Simulation summary

## Bi2CuU(100) surface [P4/nmm], 6.8 Å slab
DFT (LDA) results
remark: not the ground state
work function Φ: 4.05 eV

## Ti3VC3N(11-20) surface [R3m], 4.5 Å slab
DFT-r2SCAN results
work function Φ: 3.99 eV

## Ni2Co6Fe, (001)-oriented slab, around 10 Å in thickness, indices relative to the ordered structure's axes
DFT-PBEsol results
work function Φ: 4.77 eV

## InAg2Y(110) surface [Fm-3m], 7.3 Å slab
MS-PBEl results
work function Φ: 3.69 eV

## CoRu5Nb4(100) surface [C2/m], 13.3 Å slab
DFT-r2SCAN results
work function Φ: 3.68 eV

## Ag3Pd4(101) surface [I4/mmm], 8.3 Å slab
DFT-HSE06 results
work function Φ: 4.48 eV

## GaZnAg2Sc4(11-20) surface [R-3m], 11.8 Å slab
SOGGA results
work function Φ: 3.79 eV

## GaZn2Sc3(11-20) surface [P-3m1], 9.3 Å slab
BEEF-vdW results
work function Φ: 4.00 eV

## Mo5V4(100) surface [I4/mmm], 9.1 Å slab
vdW-DF-cx results
work function Φ: 3.37 eV

## Ta6Ni7 [R-3m], (10-11) surface, 8.2 Å film
r²SCAN+rVV10 results
work function Φ: 4.42 eV

## MoTi4Zr2N7(100) surface [C2/m], 9.6 Å slab
DFT-PBEsol results
work function Φ: 3.07 eV

## CuIr2Nb, (100)-oriented slab, film thickness ca. 8 Å, Miller indices {110} in the underlying tetragonal lattice, Ag substitution at the outermost Cu positions
DFT-HSE06 results
work function Φ: 4.49 eV

## CoRuSc2(110) surface [Fm-3m], 8.8 Å slab
HSE12s results
work function Φ: 3.90 eV

## Ru4VSc3(110) surface [P4/mmm], 8.8 Å slab
DFT-PBEsol results
work function Φ: 4.23 eV

## Al3MoTi2, (100)-oriented slab, slab thickness of about 8 Å, indexed in the ordered cell, Al atoms nearest the surface replaced with Ge
TM results
work function Φ: 3.67 eV

## Al6Cu3Sr2(10-10) surface [P-62m], 20.1 Å slab
DFT-PBEsol results
work function Φ: 3.05 eV

## MoRu4Al3 [I4/mmm], (100) surface, 8.5 Å film
HISS results
work function Φ: 4.81 eV

## BiIrSc(110) surface [F-43m], 6.8 Å slab
DFT-PBEsol results
work function Φ: 3.99 eV

## Cu2Rh(0001) surface [P-3m1], 6.3 Å slab
OFR2 results
work function Φ: 5.00 eV

## Ga4Mn3(0001) surface [R-3m], 13.0 Å slab
DFT-r2SCAN results
work function Φ: 4.57 eV

## ordered HfSe0.5Te1.5 [Pm], 2D sheet, 3L
DFT (LDA) results
work function Φ: 5.09 eV

## Fe4ScP2(001) surface [P4_2/mnm], 8.8 Å slab
DFT-HSE06 results
remark: doubtful
work function Φ: 4.09 eV

## ScCo6Ge6 [P6/mmm], (10-11) surface, 11.3 Å film
DFT (LDA) results
work function Φ: 4.86 eV

## Cu2Pt2Co(11-20) surface [R3m], 8.0 Å slab
DFT-r2SCAN results
work function Φ: 4.75 eV